Simulation summary

optB88-vdW gives Zn2SSe (P-4m2) ((001)-plane biaxial strain: +2.4%, cell clamped out of plane) a theoretical E_g^dir of 1.190 eV. DFT-HSE06 predicts that Zn2SeTe (P-4m2) (+1.5% [001] uniaxial strain) has a theoretical E_g^dir of 1.919 eV. In the lab, unstrained ZnSe0.5Te0.5 (alloy, F-43m) shows a band gap of 2.12 eV. DFT-r2SCAN predicts that MgCd2SeSTe (Cm) (+1% (001) biaxial strain) has an atomic volume of 29.0 Å3/atom. DFT-HSE06 predicts that NbWTiC3 (P3m1) has a theoretical bandgap energy of 0.00 eV. r2SCAN+rVV10 predicts that SrNiGeN (P4/nmm) has a formation energy per atom of -0.70 eV atom⁻¹. DFT-PBEsol predicts that AuGeAs2 (C2/m) (under 10 GPa pressure) has a density of states within about 0.2 eV of the Fermi energy of 0.333 states/eV per atom and an avg. Fermi velocity v_F of 9.427 10⁵ m/s. PET-OMat-S (machine-learned potential) gives InAlB2P4 (Pmm2) an elastic Debye temperature θ_D of 522.9 K. PET-OMat-S (machine-learned potential) gives Ge3Si (P3m1) (-2% (0001) biaxial strain) a ΔE vs. the undeformed cell of 9.798 meV atom⁻¹ and an average in-plane normal stress (+ tensile, − compressive) of -3.544 GPa. PET-MAD-S 1.6 (machine-learned potential) predicts that Hg2Zn2Se3Te (Cm) (+1.2% (001) biaxial strain) (remark: without LO-TO splitting) has a maximum zone-center phonon frequency (no LO-TO splitting) of 206 cm^-1. DFT (LDA) predicts that wurtzite cadmium(II) sulfide (-1% [11-20] uniaxial strain) has a theoretical E_g^dir of 0.823 eV. In experiments on unstrained CdS (greenockite, P63mc), the band gap is 2.4 eV. DFT-r2SCAN predicts that TiAs (P63/mmc) (+4.5% uniaxial strain along [11-20]) has a density of states within about 0.2 eV of the Fermi energy of 0.492 states/eV per atom, a ΔE vs. the undeformed cell of 16.28 meV atom⁻¹ and a tension-positive uniaxial stress of 6.636 GPa. DFT-r2SCAN gives LuC8 (P6/mmm) (keeping the LaC8 lattice) a density of states within about 0.2 eV of the Fermi energy of 0.249 states/eV per atom.